DFT results

Q: What does GGA-PBEsol give for orthorhombic AlTaO4 (space group #36) (+1.5% biaxial strain in the (001) plane) (remark: doubtful)?
A: The mh* (harmonic average over directions) is 1.171 m₀.

Task: estimate the MACE-MPA-0 (machine-learned potential) result for Sr2PbHfO6 (space group Fm-3m).
Answer: formation energy per atom -2.6 eV atom⁻¹

Task: estimate the PET-OMat-S (machine-learned potential) result for monoclinic WTi3O8 (space group #12).
Answer: lowest zone-center optical phonon frequency (negative if imaginary) -134.9 cm⁻¹

Q: What does PBE+D3 give for a freestanding sheet of CdPbO2 (+2% biaxial strain in its plane)?
A: The E_vac − E_VBM is 4.0 eV.

Task: estimate the PET-MAD-S 1.6 (machine-learned potential) result for hexagonal ordered Ta0.5Nb0.5C (space group #174) (-1.6% biaxial strain in the (0001) plane).
Answer: V/N 12 Å³ per atom

Task: estimate the GGA-PBE result for stannite Cu2MnSnSe4.
Answer: V/N 25 Å³ per atom

Task: estimate the revPBE result for Cs2Pb2I3Br3 (space group Pmm2) (remark: doubtful: it includes the strain energy of another functional's geometry).
Answer: formation energy per atom -1.4 eV atom⁻¹

Task: estimate the GGA-PBEsol result for orthorhombic NbV3Si4 (space group #47).
Answer: formation energy per atom -0.4 eV atom⁻¹

Task: estimate the r²SCAN result for hexagonal AlBN2 (space group #187) (remark: doubtful: it includes the strain energy of another functional's geometry).
Answer: formation energy per atom -0.6 eV atom⁻¹

Q: What does rev-vdW-DF2 give for trigonal SnReS2Te2 (space group #156)?
A: The V/N is 23 Å³ per atom.

Q: What does mBJ give for hexagonal BaAgAs (space group #194) (+3% biaxial strain in the (10-10) plane)?
A: The calculated electronic band gap is 0.4 eV.

Task: estimate the vdW-DF-cx result for InVP2I2 (space group P-6m2).
Answer: electronic DOS in a window of about ±0.2 eV centered on the Fermi energy 0.470 states/eV per atom

Q: What does GGA-PBEsol give for tetragonal CdTe (space group #119) (on the lattice of MnTe)?
A: The Voigt–Reuss–Hill shear modulus is 6.87 GPa, the Young's modulus E in the Hill approximation is 20.07 GPa, the C11 is 100.2 GPa, the C12 is 79.18 GPa, the C13 is 84.39 GPa and the C33 is 85.19 GPa.
In the lab, unstrained CdTe (F-43m) shows a shear modulus of 14.2 GPa. In the lab, unstrained CdTe (cubic, F-43m) shows a Young's modulus of 36.52 GPa.

Q: What does GGA-PBEsol give for B4 MgSe?
A: The mh* (harmonic average over directions) is 0.523 m₀.

Task: estimate the PBE+D3(BJ) result for orthorhombic ordered W0.25Mo0.75S2 (space group #44) (+1.8% shear strain between [100] and [001]).
Answer: mh* (harmonic average over directions) 0.699 m₀, energy relative to the unstrained structure 1.603 meV atom⁻¹ and shear component of the stress tensor 1.643 GPa

Q: What does MACE-MPA-0 (machine-learned potential) give for orthorhombic WMnCo2P2 (space group #31) (+1% biaxial strain in the (100) plane)?
A: The energy relative to the unstrained structure is 1.828 meV atom⁻¹ and the ⟨σ∥⟩ (tension positive) is 2.449 GPa.